DFT results

Within rev-vdW-DF2//r2SCAN+rVV10, the reaction 1/2 H2(g) → H(surface) on initially bare ZrN(100), after adsorbing 9.5 H per nm² (0.84 nm² cell) (remark: not checked against measurements) is found to have an average reaction energy from zero to this coverage of 0.00 eV and a ΔEr averaged over the coverage interval starting at 7.2 nm⁻² and ending at this coverage of -0.07 eV.
The Ga primary knock-on atom (PKA) in ordered In0.5Ga0.5As ([0.33 -1 -0.5] kick in CuAu-ordered zinc blende, 144-atom cell, T = 0 K, struck atom bonded to 4 As, 25° from the nearest bond, line passing 1.0 Å from the As atom 2.3 Å ahead) was studied in r2SCAN molecular dynamics, where its maximum PKA displacement at a recoil energy of 17.2 eV equals 3.26 Å, its maximum PKA displacement at a recoil energy of 20.6 eV equals 3.54 Å, its maximum PKA displacement at a recoil energy of 22.6 eV equals 3.71 Å and its maximum PKA displacement at a recoil energy of 24.8 eV equals 4.95 Å.
Within PBEsol on HSE06 geometries, a Rh dopant on a Si site in 4H-silicon carbide (4H polytype, charge -2, spin 3/2, on the hexagonal site of Si, about C3v symmetry, nucleus: C with 3 Si at 1.82 Å and 1 Rh at 2.09 Å, 2.09 Å from the atom with the most spin) is found to have an A_iso(¹³C) of 5.63 MHz, a dipolar ¹³C hyperfine coupling constant T (A∥ = a_iso + 2T) of 3.94 MHz and a net spin within the atom's Voronoi cell of 0.180 electrons.
Within DFT-r2SCAN, an In atom (bonded to 6 O; to 5 O without the defect; 3.64 Å from the defect) at interstitial H (charge -1; as H on metal; nearest metals Ga at 1.7 Å, In at 1.9 Å, Ga at 3.0 Å, Ga at 3.3 Å and In at 3.3 Å) in amorphous oxide of In and Ga in the atomic ratio 1:2 (remark: such values missed their lab check, which had only other elements; a learned potential made the glass; usually not the lowest form at this charge; the sign means little, as η is near 1) is found to have a C_Q (e²qQ/h) of ¹¹⁵In of 126 MHz and an electric field gradient asymmetry parameter of 0.97.